DFT results

Calculations on Co(acac)2 + SiH2I2 → Co(acac)I + SiH2IOC(CH3)(CHC(CH3)(O)) (gas phase) (acac: acetylacetonate) with ωB97X-D3(BJ) yield a reacting Co-O bond length in reactant 1 of 1.95 Å, a MBO(Co–O) for the reacting bond in the first reactant of 0.97, a Hirshfeld charge of Co in the first reactant of 0.43 e, a r(Si-I) for the reacting bond of reactant 2 of 2.41 Å, a MBO of the reacting Si–I bond in reactant 2 of 1.18 and a Hirshfeld charge on Si in the second reactant of 0.24 e.